DFT results

Formula  Case  Functional  Remark  Quadrupole coupling C_Q of ⁶⁷Zn [MHz]  Field-gradient asymmetry η
melt-quenched amorphous InGaZnO4 (quench rate 270 K/ps)  Zn atom (neighbours O at 1.96, 2.10, 2.17 and 2.19 Å; H at 1.65 Å; nearest metal Ga at 2.84 Å; 1.65 Å from the defect) at interstitial H (charge -1; as H on metal; nearest metals Zn at 1.6 Å, In at 1.9 Å, Zn at 2.9 Å, In at 3.1 Å and Ga at 3.2 Å)  HSE06 on r2SCAN geometries  such values missed their lab check; a learned potential made the glass; usually not the lowest form at this charge  -26.4  0.87